DFT results

Rb2PbSnIBr5 in Pmmm, No. 47 / vdW-DF-C09 / electron effective mass: 0.14 mₑ
SnSiS2Se2 in P2/m, No. 10 / rev-vdW-DF2 / electron effective mass: 0.25 mₑ
BeAl2P2S in P-6m2, No. 187 / rSCAN / electron effective mass: 0.36 mₑ
titanium(IV) oxide(B), ε_[010] = +1.2%, uniaxial / DFT (LDA) / electron effective mass: 1.97 mₑ [experimental value: unstrained TiO2 (anatase, I41/amd): electron mass 1 m_e (single crystal)]
CdZn3Te4 in P3m1, No. 156, (0001) in-plane biaxial strain of +2.4% / DFT-PBEsol / electron effective mass: 0.08 mₑ
Mg2SnGeN4 in Pc / mBJ / electron effective mass: 0.30 mₑ
CdZnTi2O6 in R3, -1% biaxial strain in the (0001) plane / DFT-PBEsol / electron effective mass: 2.54 mₑ
InGa3Al2As6 in C2 / DFT (LDA) / electron effective mass: 0.02 mₑ
Sr4ZrTi3O12 in Pmmm, No. 47, external pressure of 4 GPa / DFT-r2SCAN / electron effective mass: 0.65 mₑ
CdZn3S2Te2 in Cmm2, +0.5% uniaxial strain along [001] / DFT-PBE / electron effective mass: 0.09 mₑ
dilithium peroxide (LiO) in P-62m, No. 189 / DFT-r2SCAN (remark: doubtful) / electron effective mass: 0.75 mₑ
MgSn2O3, atomically thin sheet, uniaxial Δa/a_0 = +4% at fixed transverse dimensions, with a the shortest lattice vector / DFT-PBE / electron effective mass: 0.89 mₑ
brucite-type CdH2O2, uniaxial strain ∥ [11-20]: +4.5%, transverse dimensions constant / DFT (LDA) / electron effective mass: 0.30 mₑ
AgGaSeS in I212121, -3% biaxial strain in the (001) plane, other dimensions held / GLLB-SC / electron effective mass: 0.15 mₑ
t-zirconium oxide / revPBE / electron effective mass: 0.82 mₑ
SrAl2TiO6 in P4/mmm, No. 123 / DFT-r2SCAN / electron effective mass: 0.99 mₑ
Cs2SnPbCl3Br3 in Pm, No. 6, external pressure of 4.5 GPa / DFT-PBE / electron effective mass: 0.22 mₑ
sodium antimony hexafluoride (NaSbF6) in Fm-3m, No. 225 / DFT-PBEsol / electron effective mass: 0.93 mₑ
Cu2ZnHfSe4 in I-4 / DFT-PBEsol / electron effective mass: 0.52 mₑ
WSeTe in P63mc, No. 186, ε_[11-20] = +2%, uniaxial / PBE+D3(BJ) (remark: doubtful) / electron effective mass: 0.45 mₑ
BaSr2Ti3O9 in P-3m1, No. 164, (0001) in-plane biaxial strain of +0.75% / DFT-PBEsol (remark: doubtful: the result may have an error that comes from the set-up or the analysis) / electron effective mass: 0.57 mₑ
LaCuS2 in P21/c, No. 14, external pressure of 4 GPa / DFT-PBEsol / electron effective mass: 0.46 mₑ
Sc3Ga3WO12 in R3, No. 146 / DFT (LDA) (remark: doubtful) / electron effective mass: 2.90 mₑ
BiGaO3 in P63/mmc / DFT (LDA) / electron effective mass: 0.31 mₑ